Simulation summary

When an arsenic-for-silicon substitution (next to 6 Mo, 3 Si and 1 Ti) in Ti2Mo4Si5 (C2/c) (1-in-20 replacement) is calculated with LDA (remark: doubtful: it includes the strain energy of another functional's geometry), the energy of substitution is 0.91 eV.
When ordered Si0.5Ge0.25Sn0.25 (P2/m) is calculated with PBEsol, the V/N is 24.0 Å^3/atom.
When cobalt trichloride (C2/m) is calculated with HSE06, the average electron effective mass is 1.98 m_e.
We ran MGGAC on the (100) ThCr2Si2-type SrRh2As2 surface (d_slab = 8.1 Å) and found that its density of states within about 0.2 eV of the Fermi energy is 0.324 states/eV per atom.
We ran PET-MAD-S 1.6 (machine-learned potential) on a neutral In-on-Te antisite in AgCuIn2Se2Te2 (C2) (32-atom cell, from the pure elements) and found that its E_form is 1.56 eV.
When a (100) film of ScHfSn (about 8 Å thick ({110} on the underlying tetragonal axes)) is calculated with MS1, the work function φ is 3.72 eV.
When MnFeNi5Ga (Amm2) is calculated with PET-OMat-S (machine-learned potential), the Voigt–Reuss–Hill shear modulus is 65.40 GPa, the Young's modulus (Voigt–Reuss–Hill average) is 162.2 GPa, the highest Γ-point phonon frequency of the simulation cell is 283.4 cm⁻¹, the mixing enthalpy with respect to P-6m2 MnFe6Ga and P-6m2 MnNi6Ga is 6.140 meV atom⁻¹, the νH is 0.240 and the polycrystalline longitudinal sound velocity is 4.726 km/s.
When the (100) K2CdGeSe4 surface (I-42m) (d_slab = 4.0 Å) is calculated with HSE06, the average nearest-neighbor distance ⟨dNN⟩ is 2.671 Å, the height difference between the highest and lowest nuclei in the film is 2.467 Å and the minimum atomic pair distance r_min is 2.389 Å.